r2SCAN on HSE06 geometries predicts that the (Sc(Ga)–Ca(Ga)) defect complex in wurtzite GaN [P6₃mc] (charge +1, spin 1, about Cs symmetry, nucleus: Ga with 4 N at 1.91 to 1.99 Å, 1.99 Å from the atom with the most spin, mean of 2 alike) (remark: the isotropic part lacks core polarization; in a test radical the isotropic part was over 25% off the all-electron value) has a Fermi contact term for ⁶⁹Ga of -42.6 MHz and an axial hyperfine coupling constant b of ⁶⁹Ga (with A∥ = a + 2b) of 0.76 MHz.